First-principles data

orthorhombic ordered Mg0.5Zn0.5Sn2O5 (Amm2), Ga replacing Sn (site 1 of 2), 1 in 12 by PBE+D3(BJ) (remark: doubtful: it includes the strain energy of another functional's geometry) -> ΔE_sub 1.20 eV
triclinic ordered CaBe2As1.5P0.5 (P1), Te replacing As (site 2 of 3), 1 in 15 by DFT (PBE) (remark: doubtful) -> ΔE_sub 0.97 eV
orthorhombic SrCuO2, Ba replacing Sr, 1 in 8 by DFT (r2SCAN) (remark: doubtful: it includes the strain energy of another functional's geometry) -> ΔE_sub 0.46 eV
β-MoGe2, Re replacing Mo, 1 in 9 by PET-OMat-S (machine-learned potential) -> ΔE_sub 0.62 eV
rhombohedral ordered Sc0.4In0.2Al0.4N (R3m), Zn replacing Al (site 2 of 2), 1 in 8 by DFT (PBE) (remark: doubtful: it includes the strain energy of another functional's geometry) -> ΔE_sub 3.74 eV
rhombohedral ZrNb3C4 (R-3m), Hf replacing Zr, 1 in 4 by DFT (PBEsol) -> ΔE_sub -0.13 eV
Sr3P4 (Cc), Si substituting for P (8-fold site), 1 in 16 by DFT (PBEsol) -> ΔE_sub 1.20 eV
hexagonal ordered Si0.5Ge0.5 (P-6m2), Sb replacing Ge, under +0.8% of biaxial strain in the (0001) plane, 1 in 18 by DFT-LDA (remark: doubtful: it includes the strain energy of another functional's geometry) -> ΔE_sub 0.78 eV